First-principles data

chalcopyrite CdSnP2 (I-42d), Ni substituting for Cd, 25% Ni / LDA / calculated E_LUMO − E_HOMO 0.000 eV
TiTa4C4 (I4/m) / PET-OMat-S (machine-learned potential) / bulk modulus 249 GPa
Pb4SnS5 (I4/m), (100) surface, 4.6 Å film / LDA (remark: doubtful: it includes the strain energy of another functional's geometry) / surface formation energy 0.52 J/m²
infinite-layer SrCuO2, Sc replacing Sr, 1 in 8 / SevenNet-0 (machine-learned potential) / substitution energy -1.63 eV
Cd4STe3 (Pmn21, no. 31) / rSCAN (remark: doubtful: it includes the strain energy of another functional's geometry) / formation enthalpy -0.60 eV/atom
InS (C2/m, no. 12) / r2SCAN+D3(BJ) / calculated band gap 1.20 eV [observed: InS (orthorhombic, Pnnm): band gap 1.9 eV]
Rh7Ga (Fm-3m, no. 225), Sn replacing Ga, 1 in 4 / optB86b-vdW / substitution energy 0.23 eV
Ca4Ag2InGa(11-20) slab (R-3m, no. 166), 13.0 Å film / GGA-PBEsol / electronic DOS in a window of about ±0.2 eV centered on the Fermi energy 0.667 states/eV per atom
Cu6HfZr2As6 (P-31m, no. 162) / HSE06 (remark: doubtful: it includes the strain energy of another functional's geometry) / ΔH_mix relative to Cu2HfAs2 (P-3m1) and Cu2ZrAs2 (P-3m1) 0.468 meV/atom
RbMgSb (P4/nmm, no. 129) / LDA (remark: without LO-TO splitting) / top zone-centre optical mode 264 cm^-1
BaTiO3(001) slab (C2/c, no. 15), 11.9 Å film / GGA-PBEsol / EA 1.66 eV [observed: BaTiO3 (P4mm): electron affinity 3.82 eV]
Pt3Sb2 (Ibam) / PET-OMAD-S (machine-learned potential) / formation enthalpy -0.34 eV/atom
Ca3AuAl3Ge2 (P31m, no. 157), neutral B interstitial defect, 27-atom cell, from the pure elements / GGA-PBEsol / defect formation enthalpy ΔHf 2.19 eV
AgSb2F12 (P-1, no. 2), 2D slab, 2 layers / HSE06+D3(BJ) / E_vac − EF 10.25 eV
Nb14RuPt (Cmmm), neutral Nb vacancy (site 2 of 6), 32-atom cell / r2SCAN-L / electronic DOS in a window of about ±0.4 eV centered on the Fermi energy 0.964 states/eV per atom
VPt3, (001)-oriented film, about 9 Å thick ({0001} on the underlying hexagonal axes), with Ni for the outermost Pt / GGA-PBEsol / net magnetic moment μ 0.08 μB/atom